Calculations on MoS2 (space group P-6m2) with r2SCAN+rVV10 yield an electron effective mass m* of 0.73 mₑ. As measured, MoS2 (P63/mmc) has an electron mass of 0.85 m_e (approximate, electron-doped surface layer, density of order 1e13 cm-2, ARPES).
Calculations on CrNi5Sb (space group P4/mmm, #123) with r2SCAN yield a shortest Cr–Ni bond length of 2.49 Å, a NN Ni–Ni separation of 2.49 Å and a shortest Ni–Sb bond length of 2.56 Å.